According to WC, USbAs in No. 129 has a DOS near EF (about ±0.2 eV) of 2.286 states/eV per atom, a spin polarisation near the Fermi level of 78.93 % and a maximum atom-resolved spin moment of 1.370 μ_B.

According to DFT-r2SCAN, Pb₃SeTe₂ in No. 65 (P = 2 GPa) has a unit-cell edge length a of 5.599 Å, a lattice constant b of 16.32 Å, a lattice parameter c of 3.808 Å, a crystal density of 9.121 g cm⁻³, a ⟨dNN⟩ of 3.236 Å and a d_min(Pb–first shell) of 3.159 Å.

According to DFT-HSE06, chalcopyrite MgSiP₂ in No. 122 (uniaxially strained by +0.5% along [100]) has a theoretical lowest direct bandgap of 1.983 eV, a hole effective mass mh* harmonically averaged over directions of 0.354 m_0, a median photon energy of the optical transitions of 5.623 eV, an E(ε) − E(0) of 0.129 meV atom⁻¹ and a σ_uniaxial (tensile > 0) of 0.407 GPa. Measurements on unstrained MgSiP2 (chalcopyrite, I-42d) find a band gap of 2.03 eV (298 K, pseudodirect, E perpendicular to c, photoconductivity).

According to r2SCAN+D3(BJ), Hf₂SSe₃ in No. 42 has a formation energy per atom of -1.2 eV per atom.

At the DFT-HSE06 level, Hf in Im-3m shows a DOS near EF (about ±0.2 eV) of 1.623 states/eV per atom and an average vF of 4.490 10⁵ m/s.

At the DFT-r2SCAN level, Zr₄RuSi₄ in No. 12 shows an atomic volume of 17 Å³/atom.

According to PET-OMat-S (machine-learned potential), Rb₄CuAgP₂ in No. 8 has a G_VRH of 7.72 GPa, a Hill-averaged Young's modulus of 20.30 GPa, an ω_max(Γ) of the simulation cell of 313.4 1/cm, a total energy with respect to the C2/m configuration with 100% unlike-atom pairs of 1.287 meV atom⁻¹, a Poisson's ratio (Voigt–Reuss–Hill average) of 0.315 and a polycrystalline longitudinal elastic wave velocity vl of 2.744 km/s.

At the DFT-HSE06 level, Cd₄Hg₂SeSTe₄ in No. 21 ((001) in-plane biaxial strain of +1%) shows a theoretical lowest direct bandgap of 0.701 eV, an E(ε) − E(0) of 0.771 meV atom⁻¹ and an average in-plane stress (σxx + σyy)/2 (tensile > 0) of 0.427 GPa.

According to mBEEF, Ag2YGaGeO6 in C2 has a theoretical lowest direct bandgap of 1.855 eV.

According to DFT-PBEsol, ZrPt₃Ge₂Si₂ in No. 6 has an average distance from the Pt site to its first coordination shell of 2.508 Å.

According to HLE17, Ge₂Te₅ in No. 12 has a hole effective mass mh* harmonically averaged over directions of 0.080 m_0.

At the HLE17 level, 3R-MoSe2 in R3m shows a hole effective mass mh* harmonically averaged over directions of 1.125 m_0. When MoSe2 (phase not stated) is measured, the hole mass is 0.75 m_e (monolayer, spin-resolved, heavier of two spin-split valence bands).

At the DFT-r2SCAN level, a two-dimensional (2D) nanosheet of Hf₃TiS₈ (-3% equibiaxial in-plane strain) shows a theoretical band gap of 0.7 eV.

At the DFT-HSE06 level, Pb3CdSe4 in I4/mmm (I4/mmm order) (remark: doubtful: it includes the strain energy of another functional's geometry) shows an energy relative to the ordered P4/mmm structure of 4.158 meV atom⁻¹.

At the DFT-HSE06 level, LiBa₄Bi₃O₁₂ in No. 229 (remark: doubtful: two programs disagree under PBEsol) shows a theoretical band gap of 2.1 eV.

According to SevenNet-0 (machine-learned potential), Sr₂Bi₂O₇ in No. 12 has an atomic volume of 20 Å³/atom.